Co₆IrGe₄ in P3m1, No. 156 was studied in GGA-PBEsol, where its density equals 10.07 g cm⁻³, its mean nearest-neighbour distance equals 2.347 Å, its cell length a equals 3.967 Å, its lattice constant c equals 10.12 Å and its ⟨d⟩ from the Ir site to its 11 NNs equals 2.594 Å. Within r²SCAN, tetragonal SrCuO₂ is found to have a mean atomic volume of 13.2 Å³ per atom. Within r²SCAN, YMn2SnSi in I4mm (+2% uniaxial strain along [110]) is found to have a near-Fermi-level density of states (DOS, window half-width ≈ 0.4 eV) of 0.545 states/eV per atom and a largest local spin magnetic moment μ_spin of 2.627 μ_B. Within r2SCAN+rVV10, Ga₂RuIr in Fm3̄m, No. 225 is found to have a calculated band gap of 0.00 eV. Within SCAN, Ni₂CuAl₄ in R3̄m, No. 166 is found to have a near-Fermi-level density of states (DOS, window half-width ≈ 0.2 eV) of 0.331 states/eV per atom. Within HSE, Be₂Zn₃SSe₄ in R3m, No. 160 is found to have a calculated band gap of 3.12 eV. MgV2O4 in I41/amd (at 2.5 GPa) was studied in GGA-PBEsol, where its magnetic moment per atom equals 0.00 Bohr magnetons per atom. AlB₄N₃P₂ in Fmm2, No. 42 was studied in GFN1-xTB (tight binding) (remark: doubtful), where its hole eff. mass (directional harmonic avg.) equals 0.395 m_0. MgBi₂O₆ in P4̄2₁m, No. 113 was studied in r²SCAN, where its mean atomic volume equals 13.1 Å³ per atom. SnSb3 in R-3m (-2% uniaxial strain along [11-20]) was studied in GGA-PBEsol, where its calculated band gap equals 0.00 eV. Al₅N₂P₂As in I4̄m2, No. 119 was studied in GGA-PBEsol, where its near-Fermi-level density of states (DOS, window half-width ≈ 0.2 eV) equals 0.078 states/eV per atom. Within GGA-PBEsol, NaAlSi in P4/nmm (-1% biaxial strain in the (001) plane) is found to have a lowest optical phonon frequency at Γ (imaginary shown as negative) of 110.7 cm-1.